DFT results

Compound	System	Method	Remark	Result
Si<sub>0.5</sub>Ge<sub>0.5</sub>(100)(2×1) at 1 ML Cl coverage (one Cl on each dimer atom)	reaction Cl* + Si3H8 → H* + SiH(SiH3)2Cl, 1.22 nm² supercell, gas pressure 10 Pa	transition-state theory on ωB97M-V//r²SCAN+rVV10	r2SCAN+rVV10 missed its lab check on sticking probabilities; one random arrangement of the alloy	log10 of the net rate per site in s⁻¹ at 150 °C, for this reaction in the absence of competing ones -13.6; log10 of the net rate per site in s⁻¹ at 250 °C, for this reaction in the absence of competing ones -11.3; log10 of the net rate per site in s⁻¹ at 350 °C, for this reaction in the absence of competing ones -9.6; log10 of the net rate per site in s⁻¹ at 450 °C, for this reaction in the absence of competing ones -8.4
Si(100)-(2×1), with one H on each dimer atom versus amorphous Si3N4 with 4.3 NH2 and 4.3 NH per nm²	initial uptake of bis(acetylacetonato)dioxomolybdenum with no inhibitor, P<sub>prec</sub> = 10 Pa	transition-state theory on rev-vdW-DF2//r²SCAN+rVV10 (no better than guessing on published processes)	this method missed its lab check on sticking probabilities; first steps on ideal surfaces, not a film's selectivity; one patch of a glass that a learned potential made; the slab has a lower form; this approach missed its lab check on selectivity; uptake on Si3N4 may be too low	log₁₀[r<sub>uptake</sub>(H-terminated Si)/r<sub>uptake</sub>(Si<sub>3</sub>N<sub>4</sub>)] at 150 °C -2.1
bare copper(110)	reaction MoCl5 → MoCl5* (between the inhibitors) at a full inhibitor layer of aniline (bound by aniline → C6H6N* + ½ H2; 3.7 per nm²), 1.08 nm² supercell, gas pressure 10 Pa	transition-state theory on rev-vdW-DF2//r²SCAN+rVV10	not checked against measurements; each molecule is taken to wait as the bound ion; from a constrained structure, not a true saddle; the adsorbed precursor is ionized, so this holds only at about one per cell; the top may be a constrained point on the way into the layer; with estimated vibrations	Arrhenius activation energy of the reaction from the adsorbed state at 400 °C 0.50 eV; log k (base 10, k in s⁻¹) for the surface reaction from the adsorbed state at 400 °C 8.4; log10 of the forward rate per site in s⁻¹ at 400 °C, ignoring the reverse reaction 3.3
amorphous SiO2 with 4.1 OH per nm²	reaction O-H* + Ru(EtCp)2 → O-Ru(EtCp)* + EtCpH (Ru(EtCp)2 = bis(ethylcyclopentadienyl)ruthenium) at a full inhibitor layer of phenylphosphonic acid (bound by PhPO3H2 + OH* → PC6H6O3* + H2O; 3.4 per nm²), 1.45 nm² cell, gas at 10 Pa	transition-state theory on HSE06-D3(BJ)//r²SCAN+rVV10	not checked against measurements; a structure isn't fully relaxed; from a constrained structure, not a true saddle; one patch of a glass that a learned potential made; the final products' energy is unknown; the slab has a lower form; with estimated vibrations	log10 of the net rate per site in s⁻¹ at 150 °C, for this reaction in the absence of competing ones -118.3; log10 of the net rate per site in s⁻¹ at 250 °C, for this reaction in the absence of competing ones -96.4; log10 of the net rate per site in s⁻¹ at 350 °C, for this reaction in the absence of competing ones -81.4
amorphous WO3 with 4.1 OH per nm² (a model of tungsten's native oxide), carrying the product of O-H* + MoCp2H2 → O-MoH2(C5H5)* + CpH	H2 adsorbed, 1.46 nm² cell	r²SCAN+rVV10	one patch of a glass that a learned potential made	change in the cell's dipole moment on adsorption (positive if its positive end points outward) 0.01 e Å; vibrational zero-point term in the adsorption energy 0.07 eV; harmonic adsorption entropy at 250 °C and 1 bar -85 J/(mol K)
bare tungsten(110)	reaction MoF6 → MoF5* + F* at a full inhibitor layer of ethanol (bound by EtOH → C2H5O* + ½ H2; 6.7 per nm²), in-plane cell area 1.48 nm²	rev-vdW-DF2//r²SCAN+rVV10	not checked against measurements	energy of the adsorbed products relative to the separated reactants -2.01 eV
pristine (100) surface of TiN	reaction MoO2Br2 → MoO2Br* + Br* at a full inhibitor layer of butanethiol (bound by BuSH → C4H9S* + ½ H2; 5.6 per nm²), 1.78 nm² supercell, gas pressure 10 Pa	transition-state theory on rev-vdW-DF2//r²SCAN+rVV10	not checked against measurements; from a constrained structure, not a true saddle; other bonds change too; the inhibitors move aside, over an unknown barrier; the reference layer relaxed to a lower form; the top is only an upper limit; the top may be a constrained point on the way into the layer; with estimated vibrations	log10 of the net rate per site in s⁻¹ at 250 °C, for this reaction in the absence of competing ones -14.8; log10 of the net rate per site in s⁻¹ at 400 °C, for this reaction in the absence of competing ones -11.9
amorphous HfO2 with 6.7 OH per nm²	reaction [C4H7O2]* + HfCl4 → Cl* + [C4H7O2]HfCl3* at a full inhibitor layer of butanoic acid (bound by nPrCOOH + OH* → C4H7O2* + H2O; 5.0 per nm²), 1.19 nm² cell, gas at 10 Pa	transition-state theory on ωB97M-V//r²SCAN+rVV10	not checked against measurements; a higher saddle may lie on the way; an unconfirmed saddle; one patch of a glass that a learned potential made; with estimated vibrations	log k (base 10, k in s⁻¹) for the surface reaction from the adsorbed state at 250 °C 6.7